compound & system & theory & remark & transition-state energy relative to the neutral site plus a free H atom [eV] \\
\hline
a regular Si-O bond near the interface of SiO2 on GaN(1-100) & 1.3 Å into the amorphous SiO2 from interface 1, total charge 0, reaction: among the atoms of Si-O + a free H atom, a step that forms O-H & r²SCAN+rVV10 & one path at one site in one model; a more direct path may be much lower; not checked against measurements & 0.82 \\